## monoclinic AlBa4ScSe10Y2 (#8)
PET-OMat-S (machine-learned potential) results
G<sub>H</sub>: 15.88 GPa
Young's modulus (Voigt–Reuss–Hill average): 40.36 GPa
ν (Hill average): 0.271
isotropic aggregate V<sub>P</sub>: 3.242 km/s
v<sub>t</sub> (polycrystal): 1.818 km/s
Debye temperature Θ<sub>D</sub> from the average sound velocity: 192.8 K

## CdZn<sub>2</sub>O<sub>3</sub> (#71)
GGA-PBEsol results
average volume per atom: 10.9 Å³/atom

## Mg<sub>2</sub>CdZnO<sub>4</sub> (#6)
MACE-MPA-0 (machine-learned potential) results
remark: without LO-TO splitting
highest phonon wavenumber at q = 0 (without LO–TO splitting): 542 cm-1

## Nb<sub>2</sub>SiN (#123)
GGA-PBE results
average DOS within approximately ±0.2 eV of the Fermi level: 0.617 states/eV per atom
⟨v<sub>F</sub>⟩: 5.453 10⁵ m/s
G<sub>H</sub>: 94.53 GPa
Young's modulus (Voigt–Reuss–Hill average): 243.8 GPa
C<sub>11</sub>: 313.2 GPa
C<sub>12</sub>: 187.7 GPa

## LaFeAl2O6 (I-42m)
GGA-PBEsol results
remark: not the ground state
formation energy from the elements: -2.65 eV atom⁻¹

## ScInYN<sub>3</sub> (#12)
LDA results
mean distance d<sub>avg</sub> of the 6 nearest atoms from the Y site: 2.336 Å

## Cu<sub>2</sub>NiTi<sub>3</sub>S<sub>8</sub> (#166), -0.8% (0001) biaxial strain
CHGNet 0.3.0 (machine-learned potential) results
energy difference ΔE with respect to the unstrained lattice: 0.787 meV/atom
average in-plane normal stress (+ tensile, − compressive): -0.930 GPa

## Rb4GeS4 (P-43m), -4.5% biaxial strain in the (001) plane
GGA-PBEsol results
CBM effective mass: 0.44 m₀

## ordered CdS<sub>0.25</sub>Te<sub>0.75</sub> (#25)
GGA-PBEsol results
CBM effective mass: 0.06 m₀

## CoCu<sub>3</sub>Al<sub>6</sub> (#156)
GGA-PBE results
formation energy from the elements: -0.30 eV atom⁻¹

## NaH (Fm-3m), -2.4% uniaxial strain along [001]
LDA results
energy difference ΔE with respect to the unstrained lattice: 1.306 meV/atom
uniaxial stress (+ tensile, − compressive): -1.399 GPa

## ordered Hf<sub>0.75</sub>Ti<sub>0.25</sub>W<sub>2</sub> (#160), ε_[0001] = +1.6%, uniaxial
GGA-PBE results
average DOS within approximately ±0.4 eV of the Fermi level: 0.478 states/eV per atom
energy difference ΔE with respect to the unstrained lattice: 3.746 meV/atom
uniaxial stress (+ tensile, − compressive): 4.299 GPa

## Al2SbAs (P-4m2)
GGA-PBE results
lowest zone-center optical phonon frequency (negative if imaginary): 79.22 cm-1

## FeMnB<sub>2</sub> (#38)
GGA-PBE results
average volume per atom: 8.2 Å³/atom

## ZrSnSe<sub>4</sub> (#10), -1.5% (100) biaxial strain
r²SCAN results
remark: doubtful: the k-mesh, or the interpolation on it, may be too coarse
average DOS within approximately ±0.2 eV of the Fermi level: 0.176 states/eV per atom

## Er<sub>4</sub>Dy<sub>7</sub>Mn<sub>4</sub>Pb<sub>9</sub> (#65)
GGA-PBE results
formation energy from the elements: -0.24 eV atom⁻¹